Neutral Va_La in tetragonal La2MnAgAs2O2 (space group P-4m2) (La-rich) was studied in r2SCAN, where its formation energy without structural relaxation equals 10.07 eV and its net moment change equals -3 μ_B.